DFT results

(111) face of silicon with one fluorine atom bonded to each outermost atom, recoil ejection of SiF from the surface, single trajectory, recoil energy 7.628 eV, whole SiF group kicked along the outward surface normal, 3 Si–Si bonds to the surface, group's Si atom 1.61 Å below the topmost atom, 1.15 nm² cell, 0 K
functional: r²SCAN molecular dynamics
rise in potential energy 9.45 fs into the simulation: 0.91 eV
rise in potential energy 20.08 fs into the simulation: 2.82 eV
rise in potential energy 33.76 fs into the simulation: 4.60 eV
rise in potential energy 50.28 fs into the simulation: 5.17 eV
rise in potential energy 68.81 fs into the simulation: 5.57 eV
rise in potential energy 91.69 fs into the simulation: 6.39 eV

a shorted capacitor of tetragonal (P4mm) KNbO3 (001) between Ru-ended RuAl(001) electrodes, 17 cation planes thick, ending in NbO2, CsCl-type RuAl strained to fit the film, abrupt single-domain model
functional: PBEsol on r²SCAN+rVV10 geometries
remark: not checked against measurements; the electrode is strained by up to 5.8%; sensitive to the k-mesh; carriers spilled into the film in r2SCAN+rVV10, so barriers and fields reflect a pinned band edge, not the interface
out-of-plane electric field E_film (negative if opposed to the polarization P): -2.3 MV/cm

Al (aluminium) (No. 225), isolated [111] nanowire with a diameter of 0.59 nm, made, 12 atoms per unit cell, T = 300 K, transport along the wire axis
functional: PBEsol on rescaled r²SCAN geometries
remark: not checked against measurements; partly reconstructed from the ideal cut
ballistic conductance G with a rigid -0.2 eV shift of the Fermi level: 0.969 G₀
ballistic conductance G with a rigid -0.1 eV shift of the Fermi level: 0.0931 G₀
ballistic conductance G with a rigid +0.1 eV shift of the Fermi level: 0.172 G₀
ballistic conductance G with a rigid +0.2 eV shift of the Fermi level: 1.75 G₀

gas-phase reaction InMe2Et → InMeEt + Me
functional: a collision-limit estimate on r²SCAN-D4//PBE0-D3(BJ)
remark: not checked against measurements
log10(k∞,max/s⁻¹) at 200 °C: -8.4
log10(k∞,max/s⁻¹) at 300 °C: -3.8
log10(k∞,max/s⁻¹) at 400 °C: -0.6

polar Pca2₁ phase of HfO2 with 12.5 cat.% Ce, film orientation (001), +2% biaxial strain, Hf28Ce4O64 simulation cell, one quasi-random structure
functional: DFT-PBEsol
remark: not checked against measurements
cell length a: 5.371 Å
unit-cell edge b: 5.173 Å
lattice parameter c: 5.038 Å

clean CoSi2(111) surface with Si–Co–Si trilayer termination, Si atom (bonded to 4 O, and to Co of the surface) of intact adsorbed Si(OEt)4, adsorbed at an areal density of 0.91/nm²
functional: PBEsol ΔSCF on r²SCAN+rVV10 geometries
remark: its lab check passed, but had no case like this
binding energy E_b of the silicon 2p3/2 level with respect to the Fermi energy after calibration to one experimental line: 102.21 eV
Si 2p3/2 chemical shift referenced to the substrate's own Si 2p3/2 line: 2.64 eV

antipolar orthorhombic (Pbca) Hf0.5Zr0.5O2 with Y on 12.5% of the cation sites, Ti on 6.25% of the cation sites and compensating vacancies on 3.12% of the O sites, stress-free, one quasi-random Hf13Zr13Y4Ti2O62 cell
functional: r²SCAN+rVV10
mean Bader net atomic charge on yttrium: 2.25 e
mean Bader net atomic charge on hafnium: 2.72 e
mean Bader net atomic charge on zirconium: 2.68 e
mean Bader net atomic charge on titanium: 2.30 e
mean Bader net atomic charge on oxygen: -1.35 e

tetragonal (P42/nmc) ZrO2 with La on 12.5% of the cation sites and compensating vacancies on 3.12% of the O sites, clamped to the polar phase's (001) plane at 0% biaxial strain, in its own lowest orientation, one quasi-random Zr28La4O62 cell
functional: r²SCAN+rVV10
remark: not checked against measurements; the tetragonal cell is distorted, and is tetragonal only on average
shortest lattice parameter of the pseudocubic cell: 5.140 Å
middle pseudocubic lattice parameter: 5.147 Å
long-axis lattice parameter of the pseudocubic cell: 5.275 Å